## Co diffusion along the coincidence interface between Cu (111) and the O-terminated (0001) face of α-quartz SiO2, lattices matched 4:1 by surface cells, in-plane rotation 0°, SiO2 lattice strained to fit by 2.8% and 2.8%
r2SCAN results
remark: this method missed its lab check; an idealized interface
E_segr vs the solute in its ground-state site in bulk Cu (<0 = bound): -0.35 eV

## interphase-boundary diffusion of Ag along coincidence-matched Cu(111)/β-Si3N4(0001), lattices matched 9:1 by surface cells, in-plane rotation 0°, Si3N4 lattice strained to fit by -0.3% and -0.3%
PBEsol results
remark: the same calculation in r2SCAN missed its lab check; an idealized interface
E_segr vs the solute in its ground-state site in bulk Cu (<0 = bound): -0.27 eV

## O diffusion along the Σ5 twist grain boundary on the (001) plane of fcc Cu
RPBE results
remark: the same calculation in r2SCAN missed its lab check
E_segr vs the solute in its ground-state site in bulk Cu (<0 = bound): -0.72 eV